r2SCAN+rVV10 run on a shorted capacitor of polar (Pca21) Hf0.5Zr0.5O2 (001) between O-ended RuO2(100) electrodes, 8 cation planes thick, ordered alloy, rutile RuO2 strained to fit the film, abrupt single-domain model, polarization counted from cubic fluorite, with 1/2 O added for each outermost cation at its top interface, polarized toward the top interface, at the interface that the polarization points toward (remark: not checked against measurements; the film reconstructed here) finished: density of atomic contacts across the interface between film-side O and electrode-side Ru = 7.6 per nm², length of the shortest contact between oxygen in the film and ruthenium in the electrode = 1.75 Å, average O–Ru contact length (O in the film, Ru in the electrode) = 1.89 Å, density of atomic contacts across the interface between film-side Hf and electrode-side O = 5.0 per nm², length of the shortest contact between hafnium in the film and oxygen in the electrode = 2.18 Å, average Hf–O contact length (Hf in the film, O in the electrode) = 2.36 Å
r2SCAN+rVV10 run on short-circuited Ru(0001)/Pca2_1-ZrO2(111)/Ru(0001) heterostructure, 6 cation planes thick, hcp Ru strained to fit the film, abrupt single-domain model, polarization counted from cubic fluorite, with 1/2 O removed and 1/2 F added for each outermost cation at its top interface, polarized toward the top interface, at the interface that the polarization points toward (remark: not checked against measurements) finished: density of atomic contacts across the interface between film-side O and electrode-side Ru = 4.4 per nm², length of the shortest contact between oxygen in the film and ruthenium in the electrode = 2.02 Å, average O–Ru contact length (O in the film, Ru in the electrode) = 2.06 Å, density of atomic contacts across the interface between film-side Zr and electrode-side Ru = 30.6 per nm², length of the shortest contact between zirconium in the film and ruthenium in the electrode = 2.84 Å, average Zr–Ru contact length (Zr in the film, Ru in the electrode) = 3.27 Å